{"formula": "Cd2SSe", "sg": "P3m1", "xc": "HSE06", "theoretical widest gap near the Fermi level [eV]": 1.847, "theoretical gap between filled and empty levels [eV]": 1.847}